Computed values

Sc₅Ag₄Cd in P4/mmm by r²SCAN+D3(BJ) → density of states N(E) averaged over approximately EF ± 0.2 eV 0.740 states/eV per atom
MoCu₂ in I4/mmm by MACE-MPA-0 (machine-learned potential) → C44 104.0 GPa, νH 0.383, vL (polycrystal) 4.941 km s⁻¹, transverse acoustic velocity vT in polycrystalline form 2.150 km s⁻¹, Debye temperature derived from elastic moduli 305.0 K
Hf₆P₂As in P-62m by PET-OMat-S (machine-learned potential) → compression modulus 145 GPa
Sr₂HgAsSb in Cmc2₁ by r²SCAN → V/N 31 A^3/atom
Ca2LaYGa4Si4 in C2/m by r²SCAN → density of states N(E) averaged over approximately EF ± 0.4 eV 0.330 states/eV per atom
Rb₃CoH₆ in Fm-3m by PET-OMat-S (machine-learned potential) → Hill-averaged shear modulus GH 13.43 GPa, Young's modulus E in the Hill approximation 33.48 GPa, C11 45.62 GPa, C12 10.17 GPa, C44 11.15 GPa, νH 0.246
C6H8N2O2 in P21/c by PET-OMat-S+D3(BJ) (machine-learned potential) (remark: doubtful: it relaxed to a cell whose proportions differ from the given one's by over 8%; without LO-TO splitting) → highest phonon wavenumber at q = 0 (without LO–TO splitting) 3146 1/cm
KNbO3 in Amm2, +3% shear strain between [001] and [100] by GGA-PBEsol (remark: doubtful: the cells may differ in a second way, such as a distortion that only some of them made, so their differences needn't come from the stated change) → calculated Eg^dir 2.875 eV
RhCo3Ag3Cu in P-4m2 by PET-OMat-S (machine-learned potential) (remark: without LO-TO splitting) → highest phonon wavenumber at q = 0 (without LO–TO splitting) 229 1/cm
Ta₅Mn₃ in P4/mmm, uniaxial strain ε = +2.25% along [001] by GGA-PBEsol → density of states N(E) averaged over approximately EF ± 0.2 eV 0.385 states/eV per atom, E(ε) − E(0) 6.382 meV/atom, uniaxial stress (+ tensile, − compressive) 6.182 GPa
La₂TiN₂Se₂ in I4/mmm by GGA-PBEsol → ΔEf -1.9 eV atom⁻¹
Na₂PtC₆N₆ in P-31m by HSE (remark: doubtful) → hole effective mass mh* harmonically averaged over directions 3.011 m0
In₅GaSb₆ in C222 by GGA-PBEsol → V/N 34 A^3/atom
Sc₃RuCoAl₃Ga in Pm, Pm atomic arrangement with 67% mixed pairs by PET-OMat-S (machine-learned potential) → V/N 17 A^3/atom
WPtNi₂Ge₂ in P4mm by PET-OMat-S (machine-learned potential) → C44 43.81 GPa, νH 0.383, vL (polycrystal) 4.472 km s⁻¹, transverse acoustic velocity vT in polycrystalline form 1.945 km s⁻¹, Debye temperature derived from elastic moduli 271.6 K
CoAl₂SO₈ in Cmmm by r²SCAN → maximum site-projected spin moment 0.765 Bohr magnetons